Simulation summary

MoTi₂C (C2/m, monoclinic) | hybrid DFT (HSE06) (remark: without LO-TO splitting) | highest Γ-point phonon frequency: 657 cm-1